Simulation summary

Fe₄YGe₂ (P4₂/mnm), (100) surface plane, film thickness 10.7 Å | r²SCAN | density of states within about 0.2 eV of the Fermi level: 0.776 states/eV per atom | spin polarisation near the Fermi level: -17.64 % | largest spin moment on one atom: 2.649 μB
L12 Mn₃Sb (Pm3̄m), (111) surface plane, film thickness 6.5 Å | rev-vdW-DF2 | density of states within about 0.2 eV of the Fermi level: 1.409 states/eV per atom | spin polarisation near the Fermi level: -31.08 % | largest spin moment on one atom: 3.057 μB
NiLaGe₂ (Pnma), (001) surface plane, film thickness 10.5 Å | LDA | density of states within about 0.2 eV of the Fermi level: 0.605 states/eV per atom
MgLaRhGe2 (I-4m2), (100) surface, 12.5 Å film | optB88-vdW | density of states within about 0.2 eV of the Fermi level: 0.576 states/eV per atom
NiRu₃ (P6̄m2), (112̄0) surface plane, film thickness 8.0 Å | EV93 | density of states within about 0.2 eV of the Fermi level: 1.449 states/eV per atom
Fe2Co (P-3m1), (10-10) surface, 10.3 Å film | r²SCAN+rVV10 | density of states within about 0.2 eV of the Fermi level: 0.436 states/eV per atom | spin polarisation near the Fermi level: -40.19 % | largest spin moment on one atom: 3.127 μB
MnP-type VS, (110) surface plane, film thickness 5.5 Å | PBEsol | density of states within about 0.2 eV of the Fermi level: 0.846 states/eV per atom | spin polarisation near the Fermi level: 2.62 % | largest spin moment on one atom: 1.293 μB
ordered Hf₀.₅Ti₀.₅Si₂ (F222) | rVV10 | density of states within about 0.2 eV of the Fermi level: 0.343 states/eV per atom
TaHfGe (I4/mmm) | SOGGA | density of states within about 0.2 eV of the Fermi level: 0.423 states/eV per atom
FeTaZr₂ (P4mm), (110) surface plane, film thickness 10.9 Å | r²SCAN | density of states within about 0.2 eV of the Fermi level: 0.774 states/eV per atom | spin polarisation near the Fermi level: -13.73 % | largest spin moment on one atom: 2.107 μB
BaIrNiCu (R3m), (11-20) surface, 6.3 Å film | r²SCAN | density of states within about 0.2 eV of the Fermi level: 1.081 states/eV per atom
SrAs (P6̄m2), (112̄0) surface plane, film thickness 14.4 Å | optB88-vdW (remark: doubtful) | density of states within about 0.2 eV of the Fermi level: 0.222 states/eV per atom